First-principles data

Formula	Case	Functional	Remark	E_form, charge state +2 [eV]
peroxo species hosting self-trapped holes (charge state +2) in the amorphous phase of InGaZnO4	on atoms within a few Å of an O site at the top of the valence band, originally bonded to Zn at 1.89 Å, Zn at 1.98 Å, Zn at 2.00 Å, Zn at 2.00 Å, Fermi level at the conduction band minimum, against the perfect film	r2SCAN	a learned potential made the glass; not checked against measurements, and a related check on crystals missed; one site in one model; the holes would rather be in the valence band	2.68